Calculated properties

## lone Re ad-atom on Cu(110)
r²SCAN+rVV10 results
remark: functionals disagree on its spin
dTS(ad–Cu), shortest, lowest-barrier hop: 2.43 Å
height above the topmost atom of the clean surface at the saddle point of the lowest-barrier hop: 1.00 Å
Bader charge at the saddle point of the lowest-barrier hop: 0.01 e
absolute value of the Hirshfeld-projected spin moment on the adatom, easiest-hop TS: 2.98 μ_B

## a single W adatom on two layers of pseudomorphic Cu on Rh(111)
DFT (PBEsol) results
remark: a lower site may have been missed; functionals disagree on its spin; the added element's arrangement is assumed
dTS(ad–Cu), shortest, lowest-barrier hop: 2.37 Å
height above the topmost atom of the clean surface at the saddle point of the lowest-barrier hop: 1.59 Å
Bader charge at the saddle point of the lowest-barrier hop: 0.31 e
absolute value of the Hirshfeld-projected spin moment on the adatom, easiest-hop TS: 2.61 μ_B

## one cobalt adatom on a 1×1 commensurate copper overlayer two atomic layers thick on Ru(0001)
r²SCAN+rVV10 results
remark: the added element's arrangement is assumed
dTS(ad–Cu), shortest, lowest-barrier hop: 2.32 Å
height above the topmost atom of the clean surface at the saddle point of the lowest-barrier hop: 1.63 Å
Bader charge at the saddle point of the lowest-barrier hop: 0.13 e
absolute value of the Hirshfeld-projected spin moment on the adatom, easiest-hop TS: 2.15 μ_B